Computed values

Q: What does hybrid DFT (HSE06) give for the (As(Si)–F(i)) defect complex in quartz (SiO2) (P3221) (charge -1, spin 1/2, about C1 symmetry, nucleus: As with 4 O at 1.77 to 1.86 Å and 1 F at 1.84 Å, part of the defect and with the most spin) (remark: this charge is never the stable one; the isotropic part lacks core polarization; in a test radical the isotropic part was over 25% off the all-electron value)?
A: The ⁷⁵As isotropic hfcc is 4839 MHz and the b(⁷⁵As) (anisotropic hf term, A∥ = a + 2b) is 97.5 MHz.

Q: What does HSE06 on r²SCAN geometries give for a Ga atom (bonded to 4 O; 3.07 Å from the defect) at an O vacancy holding two H (charge +2; as one H on metal and a hydroxyl; the missing O was bonded to 4 In; nearest metals In at 2.3 Å, In at 2.3 Å, In at 2.3 Å, In at 2.6 Å and Ga at 3.6 Å) in InGaZnO4 (amorphous, low density, 5.53 g/cm³) (remark: such values missed their lab check; a learned potential made the glass)?
A: The ⁷¹Ga quadrupolar coupling constant C_Q is 16.8 MHz.

Task: estimate the rev-vdW-DF2//r²SCAN+rVV10 result for hexafluorobutadiene adsorbed on bare monoclinic ZrO2(-111) (coverage 0.75 per nm², intact) (remark: not checked against measurements; at best metastable, as a reacted form is lower in r2SCAN+rVV10).
Answer: E_slab+ads − E_slab − E_ads,free -1.46 eV

Q: What does r²SCAN-D4//ωB97X-D3(BJ) give for the electron-attachment-induced dissociation of B2Br4 gas into the BBr2⁻ anion and neutral BBr2 (parent molecule: diboron tetrabromide) (remark: not checked against measurements)?
A: The thermodynamic energy threshold E_thr at 0 K is 2.58 eV.

Q: What does LAK on r²SCAN geometries give for an O atom (neighbours Ga at 1.85 Å (which has 3 O), Ga at 1.90 Å (4 O), Zn at 1.96 Å (4 O); 3.06 Å from the defect) at an O vacancy (charge +1; the missing O was bonded to 1 Ga and 3 Zn; nearest metals Ga at 1.8 Å, Zn at 2.1 Å, Zn at 2.7 Å, Ga at 2.8 Å and Zn at 3.1 Å) in amorphous gallium zinc oxide with an atomic Ga:Zn ratio of 1:1 (remark: a learned potential made the glass; this form is never the stable one in HSE06)?
A: The integrated s spin density within the atom's PAW sphere is 0.005 electrons and the spin-up minus spin-down p occupancy of the atom's PAW sphere is 0.059 electrons.

Q: What does rev-vdW-DF2 give for SiBrI2(ads) on Si-terminated MoSi2(112), tetragonal phase?
A: The d_min(Si_ads-Si_surf) is 2.35 Å, the Br–Si bond distance in the adsorbate is 2.25 Å and the Si–I bond distance in the adsorbate is 2.49 Å.

Task: estimate the transition-state theory on CCSD(T)//PBE0-D3(BJ) result for the gas-phase reaction In(NHtBu)3 → In(NH2)(NHtBu)2 + Me2C=CH2 (remark: not checked against measurements).
Answer: log10 of the first-order rate coefficient at the high-pressure limit, in s⁻¹, at 200 °C -16.3, log10 of the first-order rate coefficient at the high-pressure limit, in s⁻¹, at 300 °C -11.2 and log10 of the first-order rate coefficient at the high-pressure limit, in s⁻¹, at 400 °C -7.6

Q: What does r²SCAN + T-matrix and Boltzmann transport give for As on O's site in MgO (Fm-3m) (neutral, 1 unpaired electron) (remark: this method missed its lab check; leaves out scattering by the defect's spin or reorientation)?
A: The κ_lat(300 K) at a defect concentration of 1×10¹⁷ cm⁻³ is 53.7 W/(m·K), the lattice thermal conductivity κL (300 K, 1e18 defects/cm³) is 53.2 W/(m·K), the 300 K lattice thermal conductivity at a defect density of 1E19 cm-3 is 49.0 W/(m·K), the κph (T = 300 K, N_def = 1 × 10²⁰ cm⁻³) is 32.7 W/(m·K) and the lattice thermal conductivity (LTC) with 1 × 10^21 defects/cm^3 at T = 300 K is 12.5 W/(m·K).

Task: estimate the DFT (r2SCAN) result for an In atom (bonded to 5 O; 2.10 Å from the defect) at an O vacancy (charge +2; the missing O was bonded to 2 In and 1 Zn; nearest metals In at 2.0 Å, In at 2.1 Å, Zn at 2.8 Å, Zn at 3.3 Å and Zn at 3.5 Å) in amorphous In-Zn oxide (In:Zn = 1:1) (remark: such values missed their lab check, which had only other elements; a learned potential made the glass; the sign means little, as η is near 1).
Answer: ¹¹⁵In C_Q 210 MHz and EFG tensor asymmetry 0.92

Task: estimate the PBEsol on HSE06 geometries result for the (C(N)–O(i)) defect complex in beta-Si3N4 (charge +2, spin 1/2, on the N site with 3 Si at a mean 1.73 Å, about C1 symmetry, nucleus: Si with 4 N at 1.71 to 1.94 Å, 2.79 Å from the atom with the most spin) (remark: the isotropic part lacks core polarization).
Answer: isotropic part of the ²⁹Si hyperfine tensor -62.2 MHz and ²⁹Si anisotropic hyperfine parameter b (with A∥ = a + 2b) -4.60 MHz

Task: estimate the r²SCAN+rVV10 result for the band of the antisymmetric W-O stretch of O bonded to three W (the lower in wavenumber of 2 such; 8 modes per cell) on W(110), with half a layer of O in threefold hollows (2×1) (1.1 nm² cell) (remark: not checked against measurements).
Answer: IR intensity per cell from the dynamic dipole normal to the surface 1.9 km/mol

Q: What does RPBE//r²SCAN+rVV10 give for the reaction SiH3Cl(g) → SiH3* + Cl* (dissociative adsorption; the two halves go to facing atoms of two dimer rows) at whichever two nearby dimer atoms give the lowest path (bare Ge and bare Ge) on clean Ge(001)-2×1 (2.56 nm² cell) (remark: not checked against measurements)?
A: The adsorption energy before reaction (negative if bound) is 0.15 eV, the E_rxn (product vs. separated reactants) is -0.47 eV and the ΔE_rxn from the separated reactants to the product, at the most favourable site found is -0.77 eV.

Q: What does DFT (r2SCAN) give for polar orthorhombic (Pca2_1) Hf0.5Zr0.5O2, Gd on 6.25% of cation sites, Ti on 3.12% of cation sites, compensating O vacancies on 1.56% of O sites (fully relaxed, one Zr15Hf14Gd2TiO63 SQS, uniform switching through the tetragonal P4_2/nmc structure) (remark: not checked against measurements)?
A: The energy barrier to polarisation reversal, ΔEb is 32.1 meV per formula unit, the total energy change on polarization reversal with the dopant configuration frozen is 3.4 meV per formula unit and the Ps = ΔP/2 along the c axis is 46.1 μC/cm².

Task: estimate the DFT (r2SCAN) result for a freestanding [2-1-10]-oriented nanowire, 0.61 nm in diameter, of TaN (P-6m2) (wire stoichiometry Ta4N4, 8 atoms in the 1D unit cell) (remark: magnetic here, unlike the bulk, perhaps spuriously).
Answer: N(EF) 0.325 states/(eV atom)

Q: What does r²SCAN+rVV10 give for the reaction [C2H3O2]* + Ru(C6H6)(chd) → [C2H3O2]Ru(C6H6)* + chd (Ru(C6H6)(chd) = (benzene)(1,3-cyclohexadiene)ruthenium) at a full inhibitor layer of acetic acid (bound by AcOH → C2H3O2* + ½ H2; 5.6 per nm²) on bare TiN(100) (1.78 nm² cell) (remark: not checked against measurements; a higher saddle may lie on the way; from a constrained structure, not a true saddle; the constraint may raise the top)?
A: The transition-state level, with the zero of energy at the separated reactants is 3.85 eV and the barrier height measured from the adsorbed state is 4.46 eV.

Task: estimate the rev-vdW-DF2 result for the decomposition of chemisorbed or physisorbed CH3NCH2CHN(CH3)CH3 to surface-bound CH3NCH2CHN(CH2)CH3 and H on Ni/Si-terminated NiSi(111) (remark: this method missed its lab check).
Answer: intrinsic activation energy of the surface step, from the adsorbed reactant 1.15 eV